Computed values

Crystal; System; Theory; Remark; ¹H Fermi contact coupling [MHz]; T(¹H) (A∥ = A_iso + 2T) [MHz]; Atomic spin population (Voronoi partitioning) [electrons]
sinoite (Si2N2O); complex of H in an interstitial position and H in an interstitial position (H_{i}–H_{i}), charge +1, spin 1/2, about C1 symmetry, nucleus: H with 1 N at 1.06 Å, part of the defect, 1.52 Å from the atom with the most spin; r2SCAN on HSE06 geometries; this charge is never the stable one; -26.5; 27.9; 0.051